Computed values

Ti7NiSi8 in Pm, -2.25% (001) biaxial strain, out-of-plane dimension fixed
functional: DFT-PBE
density of states within about 0.4 eV of the Fermi level: 0.560 states/eV per atom
energy relative to the unstrained cell: 16.07 meV/atom
mean in-plane stress, positive in tension: -8.346 GPa

ordered SnS0.25Se1.75 in P3m1, in the Mo4SSe7 lattice
functional: optB88-vdW
remark: doubtful
density of states within about 0.4 eV of the Fermi level: 0.653 states/eV per atom

Ba2Zr2Ni3O8 in I4/mmm
functional: DFT (LDA)
density of states within about 0.4 eV of the Fermi level: 0.514 states/eV per atom

Ge3Si2C in Cm
functional: DFT (r2SCAN)
remark: doubtful: the cell's symmetry or starting geometry may have kept it from a lower structure
density of states within about 0.4 eV of the Fermi level: 0.088 states/eV per atom

NbCo in Pm-3m
functional: DFT-PBEsol
density of states within about 0.4 eV of the Fermi level: 1.144 states/eV per atom
highest zone-centre vibration of the computed cell: 205.9 cm⁻¹
largest spin moment on one atom: 1.125 μB

La4Mn3FeSi4 in Pmm2, -3% equibiaxial strain in (001)
functional: DFT-PBEsol
density of states within about 0.4 eV of the Fermi level: 0.827 states/eV per atom
spin polarisation near the Fermi level: -31.13 %
largest spin moment on one atom: 1.847 μB
energy relative to the unstrained cell: 12.48 meV/atom
mean in-plane stress, positive in tension: -3.568 GPa

V2WN3 in P-62c
functional: DFT (r2SCAN)
remark: doubtful
density of states within about 0.4 eV of the Fermi level: 0.363 states/eV per atom

Al2Pt in I4/mcm
functional: DFT (LDA)
density of states within about 0.4 eV of the Fermi level: 0.391 states/eV per atom

Si6C5Ge in P3m1
functional: r2SCAN+rVV10
density of states within about 0.4 eV of the Fermi level: 0.128 states/eV per atom

ordered Ta0.5Nb0.5N in P-6, under uniaxial strain of -4.5% in the [0001] direction, other dimensions fixed
functional: DFT-PBE
density of states within about 0.4 eV of the Fermi level: 0.113 states/eV per atom
energy relative to the unstrained cell: 52.12 meV/atom
uniaxial stress, positive in tension: -33.48 GPa

BiAsS2 in P3m1, in the BiAsSe2 lattice
functional: vdW-DF-cx
density of states within about 0.4 eV of the Fermi level: 0.146 states/eV per atom

Li2NbSe2 in P-4m2, P-4m2 order with 67% unlike pairs
functional: AM05
density of states within about 0.4 eV of the Fermi level: 0.890 states/eV per atom

Ga3Al3N3As2P in P31m, -1.2% equibiaxial strain in (0001)
functional: DFT (r2SCAN)
density of states within about 0.4 eV of the Fermi level: 0.096 states/eV per atom
energy relative to the unstrained cell: 3.167 meV/atom
mean in-plane stress, positive in tension: -2.647 GPa

Fe2In in Cmmm
functional: DFT-PBE
remark: not the ground state
density of states within about 0.4 eV of the Fermi level: 0.760 states/eV per atom
largest spin moment on one atom: 2.365 μB

Zr4Ni3P8 in P-4m2
functional: DFT-PBE
density of states within about 0.4 eV of the Fermi level: 0.396 states/eV per atom

Mn3Co2NiGe6 in Cmmm
functional: DFT-PBEsol
density of states within about 0.4 eV of the Fermi level: 0.640 states/eV per atom
spin polarisation near the Fermi level: 17.84 %
largest spin moment on one atom: 1.720 μB